We ran RPBE//r2SCAN+rVV10 on the reaction NH3(g) + CH3* → NH2* + CH4(g) (exchange with a surface group; the molecule's H atom bonds to the surface group's C atom, and the rest of the molecule stays on the surface) at a surface Ga atom on biaxially strained GaN(10-10) (−1.5% in plane, otherwise clean) (H* on an N next to the site, 1.28 nm² cell) (remark: not checked against measurements; a higher saddle may lie on the way; the barrier may be largely the molecule's release from another site; the saddle covers only a later part of the step; the saddle covers only part of the step) and found that its reverse barrier (from the adsorbed products) is 0.72 eV. We ran r2SCAN+rVV10 + harmonic transition-state theory on rescaled r2SCAN geometries and vibrations on P migration by the interstitial mechanism in WC [P-6m2] (at rest P takes a site of C and pushes that atom out, in the fastest direction, within the (001) plane, under 1 bar each of PH3 and H2, as if the solution stayed dilute and no compound formed) (remark: not checked against measurements; the small cell strains the interstitial, raising its energy; the small cell strains the saddle, raising its energy; the barrier within one plane is at rougher settings; one saddle of the network is mostly a move of host atoms, with an assumed prefactor; one hop wasn't confirmed by a DFT saddle, so a barrier may be higher) and found that its log10 of the permeability in atoms/(m s) (100 °C) is -86.3, its log10 of the permeability in atoms/(m s) (400 °C) is -37.8 and its log10 of the permeability in atoms/(m s) (800 °C) is -15.1.